Calculated properties

tetragonal WO3 (P4/nmm, tetragonal) (-1.2% biaxial strain in the (100) plane) was studied in DFT-HSE06, where its ω_max(Γ) of the simulation cell equals 1088 cm^-1, its E_strained − E_unstrained equals 3.027 meV/atom and its mean in-plane stress (negative in compression) equals -2.964 GPa.

Within DFT-r2SCAN, Zn3Pt2Ba (P6/mmm, hexagonal) is found to have an average volume per atom of 19.6 Å^3/atom.

Al4GaP2As3 (I-4m2, tetragonal) (-0.75% uniaxial strain along [110]) was studied in GFN1-xTB (tight binding), where its E_strained − E_unstrained equals 0.210 meV/atom and its σ (uniaxial, tension positive) equals -0.416 GPa.

Cu5Ge (R32) was studied in DFT (LDA), where its average volume per atom equals 11.6 Å^3/atom.

Within DFT-HSE06, YAuP2 (I-4m2) is found to have an average volume per atom of 19.8 Å^3/atom.

Within MACE-MPA-0 (machine-learned potential), ZrRuFeSn (F-43m) (remark: without LO-TO splitting) is found to have a highest-frequency Γ mode without LO–TO splitting of 199 cm^-1.

CdMgZnSSe2 (Cc) (+1.5% uniaxial strain along [010], other dimensions held) was studied in DFT-PBEsol, where its low-frequency dielectric constant equals 9.2.

Within MACE-MPA-0+D3(BJ) (machine-learned potential), SiBr2Cl (C2/m) is found to have a minimum optical phonon frequency ω_min at the Γ point (imaginary modes negative) of 27.99 cm^-1.